DFT results

According to r²SCAN, La2ScPd4Sn3 [P-4m2] has an interband ε2 (0.5 eV) of 62, an interband ε2 (0.75 eV) of 49, an interband ε2 (1 eV) of 27, an interband ε2 (1.25 eV) of 24, an interband ε2 (1.5 eV) of 19 and an interband ε2 (2 eV) of 12. At the r²SCAN level, ZrCoPdAl [F-43m, cubic] shows an interband ε2 (3 eV) of 12 and an interband ε2 (5 eV) of 12. According to r²SCAN, ScNi2In2 [P-3m1, trigonal] has an interband ε2 (3 eV) of 16 and an interband ε2 (5 eV) of 8.6. According to r²SCAN, La2Rh2PtSi3 [Amm2, orthorhombic] has an interband ε2 (0.5 eV) of 62, an interband ε2 (0.75 eV) of 45, an interband ε2 (1 eV) of 29, an interband ε2 (1.25 eV) of 25, an interband ε2 (1.5 eV) of 20 and an interband ε2 (2 eV) of 14. At the r²SCAN level, VCrIr2 [P4/mmm, tetragonal] shows an interband ε2 (3 eV) of 27 and an interband ε2 (5 eV) of 11. According to r²SCAN, Hf2V3Ir [R-3m, rhombohedral] has an interband ε2 (3 eV) of 16 and an interband ε2 (5 eV) of 8.6. According to r2SCAN+rVV10, CsPdSe [C2/m, monoclinic] has an interband ε2 (0.5 eV) of 0.21, an interband ε2 (0.75 eV) of 0.52, an interband ε2 (1 eV) of 2.0, an interband ε2 (1.25 eV) of 1.1, an interband ε2 (1.5 eV) of 0.59 and an interband ε2 (2 eV) of 1.3. According to r²SCAN, Pd2InO4 [I41/a] has an interband ε2 (0.5 eV) of 2.1, an interband ε2 (0.75 eV) of 2.1, an interband ε2 (1 eV) of 2.5, an interband ε2 (1.25 eV) of 3.0, an interband ε2 (1.5 eV) of 3.4 and an interband ε2 (2 eV) of 2.9. According to r²SCAN, Sc4CBi2N [P-3m1] has an interband ε2 (3 eV) of 11 and an interband ε2 (5 eV) of 8.9. According to r²SCAN, Ba2AuIn [P2_1/m, monoclinic] has an interband ε2 (3 eV) of 6.4 and an interband ε2 (5 eV) of 5.0. At the r²SCAN level, Ta5Mo [C2/m] shows an interband ε2 (0.5 eV) of 72, an interband ε2 (0.75 eV) of 44, an interband ε2 (1 eV) of 25, an interband ε2 (1.25 eV) of 14, an interband ε2 (1.5 eV) of 12 and an interband ε2 (2 eV) of 14. At the r²SCAN level, Cr2BeB2 [P4/mbm] shows an interband ε2 (0.5 eV) of 34, an interband ε2 (0.75 eV) of 18, an interband ε2 (1 eV) of 15, an interband ε2 (1.25 eV) of 18, an interband ε2 (1.5 eV) of 21 and an interband ε2 (2 eV) of 25. At the r²SCAN level, Ag8Au2Ga [C2/m, monoclinic] shows an interband ε2 (0.5 eV) of 113, an interband ε2 (0.75 eV) of 56, an interband ε2 (1 eV) of 28, an interband ε2 (1.25 eV) of 14, an interband ε2 (1.5 eV) of 8.1 and an interband ε2 (2 eV) of 4.0. At the r²SCAN level, TlCu6O8Br [Fm-3m] shows an interband ε2 (0.5 eV) of 17, an interband ε2 (0.75 eV) of 7.9, an interband ε2 (1 eV) of 5.2, an interband ε2 (1.25 eV) of 4.0, an interband ε2 (1.5 eV) of 7.5 and an interband ε2 (2 eV) of 6.3. According to r²SCAN, BaSrAuZn [F-43m, cubic] has an interband ε2 (0.5 eV) of 76, an interband ε2 (0.75 eV) of 25, an interband ε2 (1 eV) of 16, an interband ε2 (1.25 eV) of 11, an interband ε2 (1.5 eV) of 9.1 and an interband ε2 (2 eV) of 8.5. At the r²SCAN level, Mg2Sb [I4/mmm, tetragonal] shows an interband ε2 (3 eV) of 22 and an interband ε2 (5 eV) of 7.7. According to r²SCAN, Hf3Pd4Zn4 [Immm, orthorhombic] has an interband ε2 (3 eV) of 12 and an interband ε2 (5 eV) of 8.3. At the r²SCAN level, CaEuPb2 [P4/mmm] shows an interband ε2 (3 eV) of 9.7 and an interband ε2 (5 eV) of 7.0. According to r²SCAN, Sc2Cr2C3 [C2/m, monoclinic] has an interband ε2 (0.5 eV) of 50, an interband ε2 (0.75 eV) of 40, an interband ε2 (1 eV) of 29, an interband ε2 (1.25 eV) of 24, an interband ε2 (1.5 eV) of 18 and an interband ε2 (2 eV) of 18. According to r2SCAN+rVV10, La6SbAs3Se2 [C2/m, monoclinic] has an interband ε2 (3 eV) of 7.0 and an interband ε2 (5 eV) of 7.7. At the r²SCAN level, La3MgPd2 [P4/mmm, tetragonal] shows an interband ε2 (3 eV) of 8.8 and an interband ε2 (5 eV) of 8.0. According to r²SCAN, Ba3Ag2Zn9 [Immm, orthorhombic] has an interband ε2 (3 eV) of 9.3 and an interband ε2 (5 eV) of 3.8. According to r²SCAN, Sc3Ni2PdGa3 [P-62m, hexagonal] has an interband ε2 (3 eV) of 14 and an interband ε2 (5 eV) of 7.8. According to r²SCAN, Ta14NbMo [Cmmm, orthorhombic] has an interband ε2 (0.5 eV) of 89, an interband ε2 (0.75 eV) of 29, an interband ε2 (1 eV) of 14, an interband ε2 (1.25 eV) of 9.9, an interband ε2 (1.5 eV) of 8.6 and an interband ε2 (2 eV) of 8.9.